Calculated properties

formula & case & method & remark & result \\
\hline
amorphous HfSiO4 & one Kr atom, at one cell's bottleneck, in a ring of 2 Hf, 5 Si and 7 O atoms, centred 2.26 Å from the nearest atom of the undisturbed glass, closest contact Kr to O 2.74 Å & r²SCAN+rVV10 & not checked against measurements; a learned potential made the glass & percolation barrier for permeation through the glass, measured from the free gas 1.84 eV; diffusion activation energy E_D (maximum along the most favourable pathway through the glass, measured from the most stable site) 2.22 eV; change in the permeation barrier due to zero-point motion 0.02 eV \\
densified a-SiO2 & one NH3 molecule, single-cell bottleneck in a ring containing 11 silicon and 11 oxygen atoms, center-to-nearest-atom distance 2.13 Å in the pristine glass, closest approach 1.93 Å between H and O & PBE0-D3(BJ) on r²SCAN+rVV10 geometries & not checked against measurements; the glass is a bond-switching model; a lower path may be missing & percolation barrier for permeation through the glass, measured from the free gas 0.71 eV; diffusion activation energy E_D (maximum along the most favourable pathway through the glass, measured from the most stable site) 1.32 eV \\
low-k organosilicate glass (SiCOH) with a 2:3 CH3:Si ratio (Si27C18O45H54 supercell) & one CO2 molecule, closest guest–host pair O···H at 2.14 Å, in one cell's bottleneck centred 2.02 Å from the nearest atom of the glass without the guest & r²SCAN on r²SCAN+rVV10 geometries & not checked against measurements; the glass is a bond-switching model & percolation barrier for permeation through the glass, measured from the free gas 0.57 eV; diffusion activation energy E_D (maximum along the most favourable pathway through the glass, measured from the most stable site) 0.62 eV \\
hydrogenated a-C containing 36 atom % H (C96H54 supercell) & one NO molecule, one simulation cell's bottleneck, ring of 17 C atoms, centered 1.46 Å from the closest atom of the pristine glass, closest contact N···H = 1.98 Å & r²SCAN+rVV10 & not checked against measurements; the glass is a bond-switching model; the search can miss sites where the gas takes an electron or reacts; a lower path may be missing & percolation barrier for permeation through the glass, measured from the free gas 1.38 eV; diffusion activation energy E_D (maximum along the most favourable pathway through the glass, measured from the most stable site) 1.72 eV; change in the permeation barrier due to zero-point motion 0.05 eV \\
H-free a-SiO_xC_y with 9 at.% C (cell composition Si42C10O64) & one NH3 molecule & r²SCAN+rVV10 & not checked against measurements; the glass is a bond-switching model; for the intact gas, which may also react with the glass; in some cells a lower path may be missing & overall permeation barrier along the optimal minimum-energy path (MEP) through the glass, referenced to the isolated gas species (5-cell median) 0.23 eV; zero-point-corrected permeation barrier (maximum along the most favorable pathway through the glass, referenced to the isolated gas-phase species, median of 5 simulation cells) 0.34 eV; median diffusion barrier over 5 cells (highest point on the lowest-barrier path through the glass, relative to the lowest-energy site) 1.52 eV; diffusion barrier including zero-point energy, from the lowest-energy site to the top of the easiest path through the glass (median over 5 cells) 1.47 eV \\
fluorinated silica glass (SiOF) at 7 at.% F (simulated as Si36F8O68) & one Cl2 molecule, single-cell bottleneck in a ring containing 11 silicon and 11 oxygen atoms, center-to-nearest-atom distance 2.14 Å in the pristine glass, closest approach 2.73 Å between Cl and O & r²SCAN on r²SCAN+rVV10 geometries & not checked against measurements; the glass is a bond-switching model & percolation barrier for permeation through the glass, measured from the free gas 1.84 eV; diffusion activation energy E_D (maximum along the most favourable pathway through the glass, measured from the most stable site) 1.97 eV \\
PSG with a cation fraction P/(P + Si) of 1/9 (model Si32P4O74) & one Cl2 molecule, single-cell bottleneck in a ring containing 9 silicon and 9 oxygen atoms, center-to-nearest-atom distance 1.74 Å in the pristine glass, closest approach 2.64 Å between Cl and O & r²SCAN on r²SCAN+rVV10 geometries & not checked against measurements; the glass is a bond-switching model & percolation barrier for permeation through the glass, measured from the free gas 1.97 eV; diffusion activation energy E_D (maximum along the most favourable pathway through the glass, measured from the most stable site) 1.94 eV \\
amorphous Si2N2O & one He atom, at one cell's bottleneck, in a ring of 5 Si, 3 N and 2 O atoms, centred 1.58 Å from the nearest atom of the undisturbed glass, closest contact He to O 1.99 Å & r²SCAN on r²SCAN+rVV10 geometries & not checked against measurements; a learned potential made the glass & percolation barrier for permeation through the glass, measured from the free gas 1.61 eV; diffusion activation energy E_D (maximum along the most favourable pathway through the glass, measured from the most stable site) 1.55 eV \\
glassy Si4O5N2 & one N2 molecule, in one cell's bottleneck window, ringed by 7 Si, 3 N and 4 O, centered 2.13 Å from the nearest glass atom before guest insertion, minimum guest–host separation 2.53 Å (N–O) & PBE0-D3(BJ) on r²SCAN+rVV10 geometries & not checked against measurements; a learned potential made the glass & percolation barrier for permeation through the glass, measured from the free gas 1.16 eV; diffusion activation energy E_D (maximum along the most favourable pathway through the glass, measured from the most stable site) 1.23 eV \\
organosilicate glass (SiCOH) with CH2 as a quarter of its bridges (modelled as Si32C16O48H32) & one N2 molecule, at one cell's bottleneck, in a ring of 8 Si, 2 C and 6 O atoms, centred 1.65 Å from the nearest atom of the undisturbed glass, closest contact N to H 2.45 Å & r²SCAN+rVV10 & not checked against measurements; the glass is a bond-switching model & percolation barrier for permeation through the glass, measured from the free gas 0.53 eV; diffusion activation energy E_D (maximum along the most favourable pathway through the glass, measured from the most stable site) 0.79 eV; change in the permeation barrier due to zero-point motion 0.04 eV \\
a-SiC:H (42 at.% H, Si40C44H60) & one CH4 molecule & rev-vdW-DF2 on r²SCAN+rVV10 geometries & not checked against measurements; the glass is a bond-switching model; in some cells a lower path may be missing & overall permeation barrier along the optimal minimum-energy path (MEP) through the glass, referenced to the isolated gas species (5-cell median) 2.54 eV; median diffusion barrier over 5 cells (highest point on the lowest-barrier path through the glass, relative to the lowest-energy site) 2.28 eV \\
organosilica glass (SiCOH) with equimolar CH3 and Si (model composition Si22C22O33H66) & one NH3 molecule, at the bottleneck in one periodic cell, closest contact 2.14 Å between H of the gas and H of the glass, opening centred 2.1 Å from the nearest atom of the undisturbed structure & rev-vdW-DF2 on r²SCAN+rVV10 geometries & not checked against measurements; the glass is a bond-switching model; the gas only turns or shifts at the saddle; one of the path's saddles is unconfirmed, so the barrier may be too low; a lower path may be missing & percolation barrier for permeation through the glass, measured from the free gas 0.05 eV; diffusion activation energy E_D (maximum along the most favourable pathway through the glass, measured from the most stable site) 0.43 eV \\